r²SCAN+rVV10 run on hydrogenated amorphous silicon carbon nitride (SiCN:H) with 39 at.% H (model composition Si36N22C28H54), one Xe atom, bottleneck of one cell, d(center–nearest atom) = 1.57 Å in the unperturbed host, guest–host d_min = 2.81 Å for Xe···H (remark: not checked against measurements; the glass is a bond-switching model) finished: E_a for permeation (highest transition state on the easiest route through the glass vs. the free gas) = 0.50 eV, migration barrier from the lowest-energy site to the highest saddle point on the most favorable path through the glass = 0.85 eV, zero-point energy (ZPE) correction to the energy barrier for permeation = 0.01 eV
rev-vdW-DF2 on r²SCAN+rVV10 geometries run on amorphous phase of Al2SiO5, one Ar atom (remark: not checked against measurements; a learned potential made the glass) finished: permeation energy barrier ΔE_perm (top of the easiest pathway through the glass, with the free gas as zero), median value for 5 cells = 3.11 eV
rev-vdW-DF2 on r²SCAN+rVV10 geometries run on amorphous phase of HfO2, one He atom, in the ring of 4 Hf and 4 O forming one cell's limiting constriction, whose centre lies 1.89 Å from the nearest atom of the undistorted network, shortest contact 2.09 Å for He···O (remark: not checked against measurements; a learned potential made the glass; the top is approximate, as no saddle converged) finished: E_a for permeation (highest transition state on the easiest route through the glass vs. the free gas) = 1.58 eV, migration barrier from the lowest-energy site to the highest saddle point on the most favorable path through the glass = 1.48 eV
r²SCAN on r²SCAN+rVV10 geometries run on borophosphosilicate glass with a 3:2:14 molar ratio of boron to phosphorus to silicon (model composition Si28B6P4O75), one H2 molecule, bottleneck in one cell, ring of 5 Si + 3 B + 2 P + 10 O, center 1.93 Å from the closest atom of the pristine glass, closest contact d(H–O) = 2.23 Å (remark: not checked against measurements; the glass is a bond-switching model) finished: E_a for permeation (highest transition state on the easiest route through the glass vs. the free gas) = 0.48 eV, migration barrier from the lowest-energy site to the highest saddle point on the most favorable path through the glass = 0.54 eV
r²SCAN on r²SCAN+rVV10 geometries run on OSG (SiCOH) with one methyl group per three Si atoms (modeled as Si30C10O55H30), one N2 molecule, bottleneck of one cell, d(center–nearest atom) = 2.17 Å in the unperturbed host, guest–host d_min = 2.44 Å for N···H (remark: not checked against measurements; the glass is a bond-switching model; what the saddle joins is unconfirmed; the barrier is only a lower bound for its path) finished: E_a for permeation (highest transition state on the easiest route through the glass vs. the free gas) = 0.63 eV, migration barrier from the lowest-energy site to the highest saddle point on the most favorable path through the glass = 0.72 eV
rev-vdW-DF2 on r²SCAN+rVV10 geometries run on amorphous sp²-bonded BN, one Ar atom, at one cell's bottleneck, in a ring of 8 B and 8 N atoms, centred 2.03 Å from the nearest atom of the undisturbed glass, closest contact Ar to B 2.45 Å (remark: not checked against measurements; the glass is a bond-switching model) finished: E_a for permeation (highest transition state on the easiest route through the glass vs. the free gas) = 2.10 eV, migration barrier from the lowest-energy site to the highest saddle point on the most favorable path through the glass = 1.98 eV
r²SCAN+rVV10 run on amorphous organosilicate dielectric (SiCOH) with a CH2 bridge fraction of 0.25 (model composition Si32C16O48H32), one Cl2 molecule, at the diffusion bottleneck of one supercell, ring containing 8 Si, 1 C and 7 O, centred 1.45 Å from the nearest atom of the undistorted network, closest approach Cl···H 2.40 Å (remark: not checked against measurements; the glass is a bond-switching model; for the intact gas, which may also react with the glass) finished: E_a for permeation (highest transition state on the easiest route through the glass vs. the free gas) = 0.74 eV, migration barrier from the lowest-energy site to the highest saddle point on the most favorable path through the glass = 1.28 eV, zero-point energy (ZPE) correction to the energy barrier for permeation = 0.04 eV
PBE0-D3(BJ) on r²SCAN+rVV10 geometries run on hydrogenated amorphous silicon carbon nitride (SiCN:H) with 21 at.% H (model composition Si46N32C26H28), one HF molecule, one simulation cell's bottleneck, Si10C4N6 ring, centered 2.23 Å from the closest atom of the pristine glass, closest contact H···H = 2.03 Å (remark: not checked against measurements; the glass is a bond-switching model; for the intact gas, which may also react with the glass) finished: E_a for permeation (highest transition state on the easiest route through the glass vs. the free gas) = -0.26 eV, migration barrier from the lowest-energy site to the highest saddle point on the most favorable path through the glass = 0.58 eV
r²SCAN on r²SCAN+rVV10 geometries run on a-Si:H (10% H, H12Si108 cell), one HF molecule (remark: not checked against measurements; a learned potential made the glass; for the intact gas, which may also react with the glass; in some cells a lower path may be missing, or another electronic state may be lower, or one of the path's saddles is unconfirmed, so the barrier may be too low) finished: permeation energy barrier ΔE_perm (top of the easiest pathway through the glass, with the free gas as zero), median value for 5 cells = 2.49 eV, median E_a for diffusion (highest transition state on the easiest route through the glass vs. the most stable site, n = 5 cells) = 2.71 eV
PBE0-D3(BJ) on r²SCAN+rVV10 geometries run on phosphosilicate glass with one P to eight Si (modelled as Si32P4O74), one Ne atom, at one cell's bottleneck, in a ring of 10 Si, 1 P and 11 O atoms, centred 2.21 Å from the nearest atom of the undisturbed glass, closest contact Ne to O 2.41 Å (remark: not checked against measurements; the glass is a bond-switching model) finished: E_a for permeation (highest transition state on the easiest route through the glass vs. the free gas) = 0.38 eV, migration barrier from the lowest-energy site to the highest saddle point on the most favorable path through the glass = 0.47 eV
rev-vdW-DF2 on r²SCAN+rVV10 geometries run on porous OSG low-k dielectric (SiCOH) with Si:CH3 = 3:2 (represented by Si27C18O45H54), one Xe atom, bottleneck of one cell, d(center–nearest atom) = 2.98 Å in the unperturbed host, guest–host d_min = 3.35 Å for Xe···H (remark: not checked against measurements; the glass is a bond-switching model) finished: E_a for permeation (highest transition state on the easiest route through the glass vs. the free gas) = -0.15 eV, migration barrier from the lowest-energy site to the highest saddle point on the most favorable path through the glass = 0.10 eV
r²SCAN on r²SCAN+rVV10 geometries run on hydrogenated amorphous silicon carbide (SiC:H) with 42% H (modelled as Si40C44H60), one Ne atom, at one cell's bottleneck, in a ring of 12 Si and 12 C atoms, centred 1.52 Å from the nearest atom of the undisturbed glass, closest contact Ne to H 1.95 Å (remark: not checked against measurements; the glass is a bond-switching model) finished: E_a for permeation (highest transition state on the easiest route through the glass vs. the free gas) = 1.09 eV, migration barrier from the lowest-energy site to the highest saddle point on the most favorable path through the glass = 1.02 eV
r²SCAN on r²SCAN+rVV10 geometries run on amorphous SiBCN network in which 8% of the atoms are hydrogen (simulation cell Si28B24N54C8H10), one Ar atom, at the diffusion bottleneck of one supercell, ring containing 8 Si, 3 B and 11 N, centred 1.98 Å from the nearest atom of the undistorted network, closest approach Ar···H 2.27 Å (remark: not checked against measurements; the glass is a bond-switching model) finished: E_a for permeation (highest transition state on the easiest route through the glass vs. the free gas) = 1.76 eV
PBE0-D3(BJ) on r²SCAN+rVV10 geometries run on Si42C10O64 model of amorphous silicon oxycarbide containing 9 at.% carbon and no hydrogen, one HF molecule, at the migration bottleneck of one glass model, inside a ring with 13 Si, 1 C and 12 O members, centred 2.87 Å from the nearest atom before gas insertion, tightest contact 2.29 Å from guest H to host O (remark: not checked against measurements; the glass is a bond-switching model; for the intact gas, which may also react with the glass; a lower path may be missing) finished: E_a for permeation (highest transition state on the easiest route through the glass vs. the free gas) = -0.19 eV, migration barrier from the lowest-energy site to the highest saddle point on the most favorable path through the glass = 0.27 eV
r²SCAN+rVV10 run on amorphous phase of Si3N4, one Ne atom (remark: not checked against measurements; a learned potential made the glass; in some cells the top is approximate, as no saddle converged) finished: permeation energy barrier ΔE_perm (top of the easiest pathway through the glass, with the free gas as zero), median value for 5 cells = 4.38 eV, zero-point-corrected permeation barrier (maximum along the most favorable pathway through the glass, referenced to the isolated gas-phase species, median of 5 simulation cells) = 4.43 eV, median E_a for diffusion (highest transition state on the easiest route through the glass vs. the most stable site, n = 5 cells) = 4.11 eV, ZPE-corrected diffusion barrier (highest point on the lowest-barrier path through the glass, relative to the most stable site, median of 5 cells) = 4.13 eV
rev-vdW-DF2 on r²SCAN+rVV10 geometries run on amorphous AlN, one Kr atom, at one cell's bottleneck, in a ring of 5 Al and 5 N atoms, centred 1.48 Å from the nearest atom of the undisturbed glass, closest contact Kr to Al 2.50 Å (remark: not checked against measurements; a learned potential made the glass; bonds of the glass change; a lower path may be missing) finished: E_a for permeation (highest transition state on the easiest route through the glass vs. the free gas) = 8.45 eV, migration barrier from the lowest-energy site to the highest saddle point on the most favorable path through the glass = 5.96 eV